DFT results

amorphous HfO2 bearing 6.7 OH groups per square nanometer, F atom (bonded to Ti; accepting an H bond from O; one of 3 alike) of intact adsorbed TiF4, adsorbate coverage of 0.84 per nm² by HSE06 ΔSCF on r2SCAN+rVV10 geometries (remark: its lab check passed, but had no case like this; one small patch, and a learned potential made the glass; partly dissociated, with a bond stretched by over 18%; a bond of the surface opens) -> F 1s core ionization energy (relative to the vacuum level of the surface with no adsorbate, calibrated using one experimental peak) 689.47 eV